DFT results

DFT (PBEsol) predicts that ordered In0.8Ga0.2N (space group No. 44) has an arithmetic mean of the Voigt and Reuss shear moduli of 59.80 GPa, a Hill Young's modulus EH of 157.4 GPa, a Poisson's ratio (Voigt–Reuss–Hill average) of 0.317, an estimated Vickers hardness (empirical correlation) of 9.029 GPa, a polycrystalline longitudinal elastic wave velocity vl of 5.716 km/s and a speed of sound (shear waves, polycrystal) of 2.962 km/s.
PET-OMAD-S (machine-learned potential) gives La4Zn4Si3Ge (space group No. 44) an arithmetic mean of the Voigt and Reuss shear moduli of 48.39 GPa, a Hill Young's modulus EH of 119.8 GPa, a frequency of the highest optical mode at Γ in the computed cell of 335.2 cm^-1, a mixing energy relative to LaZnSi and LaZnGe in the P63/mmc structure of -1.200 meV/atom, a Poisson's ratio (Voigt–Reuss–Hill average) of 0.237 and a polycrystalline longitudinal elastic wave velocity vl of 4.767 km/s.
MEAM (force field) gives Co4NiAl5 (space group P4/mmm) an arithmetic mean of the Voigt and Reuss shear moduli of 98.88 GPa, a Hill Young's modulus EH of 246.2 GPa, an elastic stiffness coefficient c11 of 248.1 GPa, an elastic stiffness coefficient c12 of 101.0 GPa, an elastic stiffness coefficient c13 of 128.6 GPa and an elastic stiffness coefficient c33 of 236.8 GPa.
PET-OMat-S (machine-learned potential) gives Ca8CuNi3 (space group No. 6) an arithmetic mean of the Voigt and Reuss shear moduli of 13.62 GPa, a Hill Young's modulus EH of 34.61 GPa, a frequency of the highest optical mode at Γ in the computed cell of 209.9 cm^-1, a mixing energy relative to Ca2Ni and Ca2Cu in the Pnma structure of -0.114 meV/atom, a Poisson's ratio (Voigt–Reuss–Hill average) of 0.271 and a polycrystalline longitudinal elastic wave velocity vl of 4.021 km/s.
PET-MAD-S 1.6+D3(BJ) (machine-learned potential) predicts that AlGa3S4F4 (space group No. 156) has an arithmetic mean of the Voigt and Reuss shear moduli of 21.58 GPa, a Hill Young's modulus EH of 54.43 GPa, an elastic stiffness coefficient c11 of 100.7 GPa, an elastic stiffness coefficient c12 of 36.14 GPa, an elastic stiffness coefficient c13 of 17.87 GPa and an elastic stiffness coefficient c33 of 39.90 GPa.
DFT (PBEsol) gives CsLaIn2I6 (space group No. 146) an arithmetic mean of the Voigt and Reuss shear moduli of 1.73 GPa, a Hill Young's modulus EH of 4.92 GPa, an elastic stiffness coefficient c11 of 13.31 GPa and an elastic stiffness coefficient c12 of 11.68 GPa.
PET-MAD-S 1.6 (machine-learned potential) gives Sr6Ca6SnSi5 (space group No. 174) an arithmetic mean of the Voigt and Reuss shear moduli of 23.86 GPa, a Hill Young's modulus EH of 58.80 GPa, a frequency of the highest optical mode at Γ in the computed cell of 233.1 cm^-1, a mixing energy relative to SrCaSn and SrCaSi in the P-62m structure of 2.826 meV/atom, a Poisson's ratio (Voigt–Reuss–Hill average) of 0.232 and a polycrystalline longitudinal elastic wave velocity vl of 4.736 km/s.
PET-MAD-S 1.6 (machine-learned potential) gives Zn2Sn2P3Sb (space group C2) an arithmetic mean of the Voigt and Reuss shear moduli of 34.36 GPa, a Hill Young's modulus EH of 86.77 GPa and a Poisson's ratio (Voigt–Reuss–Hill average) of 0.263.
DFT (PBEsol) predicts that Ba2SH2 (space group No. 164) has an arithmetic mean of the Voigt and Reuss shear moduli of 20.17 GPa, a Hill Young's modulus EH of 51.27 GPa, an elastic stiffness coefficient c11 of 62.84 GPa, an elastic stiffness coefficient c12 of 21.99 GPa, an elastic stiffness coefficient c13 of 25.85 GPa and an elastic stiffness coefficient c33 of 62.66 GPa.
PET-OMat-S (machine-learned potential) predicts that CaLa2Ag3Au3 (space group No. 189) has an arithmetic mean of the Voigt and Reuss shear moduli of 11.66 GPa, a Hill Young's modulus EH of 32.73 GPa, a frequency of the highest optical mode at Γ in the computed cell of 155.3 cm^-1, a mixing energy relative to CaLa2Ag6 and CaLa2Au6 in the P6/mmm structure of -22.08 meV/atom, a Poisson's ratio (Voigt–Reuss–Hill average) of 0.403 and a polycrystalline longitudinal elastic wave velocity vl of 2.787 km/s.
PET-MAD-S 1.6 (machine-learned potential) gives Y3AlN (space group No. 63) an arithmetic mean of the Voigt and Reuss shear moduli of 49.32 GPa, a Hill Young's modulus EH of 119.4 GPa, a Poisson's ratio (Voigt–Reuss–Hill average) of 0.211, a polycrystalline longitudinal elastic wave velocity vl of 5.404 km/s, a speed of sound (shear waves, polycrystal) of 3.272 km/s and a Debye temperature derived from elastic moduli of 383.2 K.
PET-OMat-S (machine-learned potential) gives Pb5SnSe4S2 (space group P2/m) an arithmetic mean of the Voigt and Reuss shear moduli of 23.68 GPa, a Hill Young's modulus EH of 61.01 GPa, a frequency of the highest optical mode at Γ in the computed cell of 184.3 cm^-1, a mixing energy relative to Pb5SnS6 and Pb5SnSe6 in the P2/m structure of 10.05 meV/atom, a Poisson's ratio (Voigt–Reuss–Hill average) of 0.288 and a polycrystalline longitudinal elastic wave velocity vl of 3.281 km/s.
PET-OMAD-S (machine-learned potential) predicts that TiAuZnGa (space group P-1) has an arithmetic mean of the Voigt and Reuss shear moduli of 46.69 GPa, a Hill Young's modulus EH of 124.3 GPa, a Poisson's ratio (Voigt–Reuss–Hill average) of 0.332, a polycrystalline longitudinal elastic wave velocity vl of 4.249 km/s, a speed of sound (shear waves, polycrystal) of 2.133 km/s and a Debye temperature derived from elastic moduli of 286.4 K.
PET-OMat-S (machine-learned potential) gives NiPt5Al2 (space group I4/mmm) an arithmetic mean of the Voigt and Reuss shear moduli of 82.50 GPa, a Hill Young's modulus EH of 218.5 GPa, a frequency of the highest optical mode at Γ in the computed cell of 240.2 cm^-1, a Poisson's ratio (Voigt–Reuss–Hill average) of 0.324, a polycrystalline longitudinal elastic wave velocity vl of 4.513 km/s and a speed of sound (shear waves, polycrystal) of 2.302 km/s.
MACE-MPA-0 (machine-learned potential) gives Ti2Cr2AlGa11 (space group Fmm2) an arithmetic mean of the Voigt and Reuss shear moduli of 54.89 GPa, a Hill Young's modulus EH of 138.6 GPa, a frequency of the highest optical mode at Γ in the computed cell of 265.6 cm^-1, a mixing energy relative to TiCrAl6 and TiCrGa6 in the P4/mmm structure of -3.974 meV/atom, a Poisson's ratio (Voigt–Reuss–Hill average) of 0.262 and a polycrystalline longitudinal elastic wave velocity vl of 5.035 km/s.
PET-OMat-S (machine-learned potential) gives CoPt4Ni2Cu (space group No. 99) an arithmetic mean of the Voigt and Reuss shear moduli of 81.01 GPa, a Hill Young's modulus EH of 213.7 GPa, an elastic stiffness coefficient c11 of 337.8 GPa, an elastic stiffness coefficient c12 of 113.9 GPa, an elastic stiffness coefficient c13 of 156.4 GPa and an elastic stiffness coefficient c33 of 245.8 GPa.
PET-OMat-S (machine-learned potential) predicts that Cd2Zn6SeS5Te2 (space group No. 8) has an arithmetic mean of the Voigt and Reuss shear moduli of 23.74 GPa, a Hill Young's modulus EH of 62.09 GPa, a frequency of the highest optical mode at Γ in the computed cell of 281.7 cm^-1, a mixing energy relative to CdZn3Se3Te and CdZn3S3Te in the Imm2 structure of 0.654 meV/atom, a Poisson's ratio (Voigt–Reuss–Hill average) of 0.307 and a polycrystalline longitudinal elastic wave velocity vl of 4.243 km/s.
PET-OMat-S (machine-learned potential) gives CaPt2AlSi (space group No. 129) an arithmetic mean of the Voigt and Reuss shear moduli of 21.08 GPa, a Hill Young's modulus EH of 59.53 GPa, an elastic stiffness coefficient c11 of 143.2 GPa, an elastic stiffness coefficient c12 of 73.48 GPa, an elastic stiffness coefficient c13 of 112.4 GPa and an elastic stiffness coefficient c33 of 174.9 GPa.
PET-OMat-S (machine-learned potential) predicts that GdCoPbSi2 (space group No. 42) has an arithmetic mean of the Voigt and Reuss shear moduli of 30.30 GPa, a Hill Young's modulus EH of 81.86 GPa, a mixing energy relative to GdCoSi3 and GdCoPb3 in the I4mm structure of 178.3 meV/atom, a Poisson's ratio (Voigt–Reuss–Hill average) of 0.351, a polycrystalline longitudinal elastic wave velocity vl of 3.987 km/s and a speed of sound (shear waves, polycrystal) of 1.910 km/s.
MACE-MPA-0 (machine-learned potential) gives Hf6TiN7 (space group No. 139) an arithmetic mean of the Voigt and Reuss shear moduli of 131.8 GPa, a Hill Young's modulus EH of 341.8 GPa, an elastic stiffness coefficient c11 of 453.6 GPa, an elastic stiffness coefficient c12 of 222.2 GPa, an elastic stiffness coefficient c13 of 166.9 GPa and an elastic stiffness coefficient c33 of 500.6 GPa.
SevenNet-l3i5 (machine-learned potential) gives SrMnNiAs2 (space group No. 119) an arithmetic mean of the Voigt and Reuss shear moduli of 18.36 GPa, a Hill Young's modulus EH of 49.09 GPa, an elastic stiffness coefficient c11 of 95.68 GPa, an elastic stiffness coefficient c12 of 30.41 GPa, an elastic stiffness coefficient c13 of 44.88 GPa and an elastic stiffness coefficient c33 of 47.48 GPa.
PET-OMat-S (machine-learned potential) gives Ti2TaMoCo12 (space group No. 42) an arithmetic mean of the Voigt and Reuss shear moduli of 92.18 GPa, a Hill Young's modulus EH of 240.1 GPa, a frequency of the highest optical mode at Γ in the computed cell of 279.9 cm^-1, a mixing energy relative to TiMoCo6 and TiTaCo6 in the Pmm2 structure of -1.031 meV/atom, a Poisson's ratio (Voigt–Reuss–Hill average) of 0.302 and a polycrystalline longitudinal elastic wave velocity vl of 5.835 km/s.
DFT (PBEsol) gives Cd3HgZn2Te6 (space group No. 156) an arithmetic mean of the Voigt and Reuss shear moduli of 16.27 GPa, a Hill Young's modulus EH of 43.40 GPa, an elastic stiffness coefficient c11 of 67.75 GPa and an elastic stiffness coefficient c12 of 31.73 GPa.
EAM (force field) gives Au3Cu2 (space group No. 139) an arithmetic mean of the Voigt and Reuss shear moduli of 39.15 GPa, a Hill Young's modulus EH of 110.1 GPa, an elastic stiffness coefficient c11 of 253.8 GPa, an elastic stiffness coefficient c12 of 138.2 GPa, an elastic stiffness coefficient c13 of 184.7 GPa and an elastic stiffness coefficient c33 of 239.3 GPa.